Calculated properties

Within BEEF-vdW, indium copper bismuth antimonide (In$_4$Cu$_4$Bi$_3$Sb) in P$\bar{4}$3m (remark: doubtful: it includes the strain energy of another functional's geometry) is found to have a formation energy of 0.11 eV/atom. Within PET-OMat-S (machine-learned potential), potassium sodium zinc selenide (KNaZnSe$_2$) in C2/c is found to have a formation energy of -0.97 eV/atom. AgCu$_2$AuSn$_2$ intermetallic in Cmcm was studied in r2SCAN+SOC (remark: doubtful: it includes the strain energy of another functional's geometry), where its formation energy equals 0.01 eV/atom. zirconium tantalum silicide (Zr$_2$TaSi$_2$) in P4/mbm was studied in MS-B86bl, where its formation energy equals -0.82 eV/atom. Within DFT-PBEsol, cesium lead thallium bromide (CsPbTlBr$_6$) in P312 is found to have a formation energy of -1.06 eV/atom. A 2D form of tungsten molybdenum sulfide (W$_2$Mo$_3$S$_{10}$) in Cm (1 monolayer) was studied in vdW-DF-cx (remark: doubtful: it includes the strain energy of another functional's geometry), where its formation energy equals -1.00 eV/atom. Within rMS-RPBEl, magnesium iridium platinum silicide (Mg$_4$IrPtSi$_2$) in P$\bar{6}$m2 (remark: doubtful: it includes the strain energy of another functional's geometry) is found to have a formation energy of -0.58 eV/atom. Within DFT-HSE06, CrIr$_3$ intermetallic in Pmmn (remark: doubtful: it includes the strain energy of another functional's geometry) is found to have a formation energy of 0.11 eV/atom. Ti$_4$CoCu$_3$ intermetallic in I4mm was studied in optPBE-vdW (remark: doubtful: it includes the strain energy of another functional's geometry), where its formation energy equals -0.14 eV/atom. Cu8Zn2GaGe in P-1 was studied in DFT-PBEsol, where its formation energy equals -0.06 eV/atom. Within DFT-r2SCAN, U$_2$Ni$_2$Sn intermetallic in P4/mbm is found to have a formation energy of -0.22 eV/atom. Sr$_2$Pt$_4$Zn$_3$Al intermetallic in P$\bar{4}$m2 was studied in DFT (LDA), where its formation energy equals -0.75 eV/atom. Within MACE-MPA-0 (machine-learned potential), Ga$_3$PAs$_2$ in C2 is found to have a formation energy of -0.38 eV/atom. strontium zinc mercury oxide (Sr$_4$ZnHg$_3$O$_8$) in R$\bar{3}$m was studied in DFT (LDA) (remark: doubtful: it includes the strain energy of another functional's geometry), where its formation energy equals -2.04 eV/atom. manganese platinum selenide (MnPtSe$_4$) in C2/m was studied in DFT-HSE06 (remark: not the ground state; doubtful: it includes the strain energy of another functional's geometry), where its formation energy equals -0.47 eV/atom. Hf$_3$Co$_2$Cu$_2$Au intermetallic in Ama2 was studied in TM (remark: doubtful: it includes the strain energy of another functional's geometry), where its formation energy equals -0.29 eV/atom. Within DFT (LDA), ScLaGeO$_5$ in C2/c (remark: doubtful: it includes the strain energy of another functional's geometry) is found to have a formation energy of -3.24 eV/atom. ScNiPt$_3$Au intermetallic in R3m was studied in DFT-r2SCAN, where its formation energy equals -0.63 eV/atom. Within DFT-HSE06, Al$_{10}$As$_3$P$_5$Sb$_2$ in Pm (remark: doubtful: it includes the strain energy of another functional's geometry) is found to have a formation energy of -0.28 eV/atom. InSb2S4Cl in C2/m was studied in SevenNet-0+D3(BJ) (machine-learned potential), where its formation energy equals -0.62 eV/atom. YAg$_2$GaAl intermetallic in P4/nmm was studied in PET-OMAD-S (machine-learned potential), where its formation energy equals -0.40 eV/atom. B20 CrGe in P213 was studied in SevenNet-0 (machine-learned potential), where its formation energy equals -0.08 eV/atom. Mg$_5$Zn intermetallic in P$\bar{6}$m2 was studied in DFT-r2SCAN, where its formation energy equals 0.01 eV/atom. Within TM, YHg$_3$ intermetallic in P6$_3$/mmc (remark: doubtful: it includes the strain energy of another functional's geometry) is found to have a formation energy of -0.45 eV/atom.